| formula | symmetry | theory | remark | effective mass of electrons [m_e] |
|---|---|---|---|---|
| MgZnGe2O6 | R3 | LDA | - | 0.29 |
| CdCu2SiS4 | I-42m, No. 121 | PBEsol | - | 0.17 |
| RbBrF2 | P6_3/mmc, No. 194 | r²SCAN+D3(BJ) | - | 1.14 |
| Au2SrGeS2Se2 | C2, No. 5 | PBEsol | doubtful | 0.30 |
| Ti4IrRh3Sb4 | P-43m | LDA | - | 0.63 |
| Be3MgSe3Te | Pmm2, No. 25 | rMS-RPBEl | - | 0.36 |
| Ag2BaSiSe4 | I222, No. 23 | HSE06 | - | 0.20 |
| Ca2HFCl2 | P-4m2, No. 115 | optPBE-vdW | - | 0.66 |
| SrCaMgAsSb | Cmc21 | LDA | - | 0.28 |
| RbAgHfF6 | P312 | r2SCAN | - | 0.69 |
| SnSi2Ge3 | Cm, No. 8 | HSE06 | - | 0.20 |
| Cs2CaS2 | Ibam | LMBJ | - | 0.77 |
| Ag2SbOF5 | Imm2, No. 44 | r2SCAN | - | 0.54 |
| PtSrTeO6 | P312, No. 149 | r2SCAN | - | 2.55 |
| CsSiTe3 | P-1 | HISS+SOC | - | 0.53 |
| ordered GeS1.5Se0.5 | Cm, No. 8 | optB88-vdW | - | 0.56 |
| In2BaO4 | Fd-3m, No. 227 | mTASK | - | 0.39 |
| AlMnSi | Pnma, No. 62 | PBEsol | doubtful | 1.25 |
| CsFrAt2 | P4/mmm, No. 123 | r²SCAN+rVV10+SOC | - | 0.20 |
| ZnHg2CdTe4 | Amm2, No. 38 | r2SCAN | - | 0.03 |
| La2Ba2O2S3 | C2/m, No. 12 | r2SCAN | - | 0.77 |
| CdRbSbF6 | P312, No. 149 | r2SCAN | - | 1.08 |
| ordered Ca0.25Sr0.75S | P4/mmm, No. 123 | PBEsol | doubtful | 0.40 |
| ScInO3 | Imma, No. 74 | mBJ | - | 0.44 |